| Crystal | Symmetry | System | Functional | Volume per atom [A^3/atom] |
|---|---|---|---|---|
| Bi1 F2 K1 Sn2 | P-6m2 | pressure: 2 GPa | PET-OMat-S (machine-learned potential) | 21.9 |
| Mn6 Sc1 Sn6 | P6/mmm | - | DFT (PBE) | 17.4 |